First-principles data

Crystal	Symmetry	Theory	Resistivity–mean free path product along the worst axis [×10⁻¹⁶ Ω m²]
La2CoZnIn	P4/mmm	r²SCAN	19.0
LaYRu	No. 189	r²SCAN	30.2
Ag<sub>3</sub>SeS	No. 12	r²SCAN	162
Sc2InAlC	P4/mmm	r²SCAN	53.9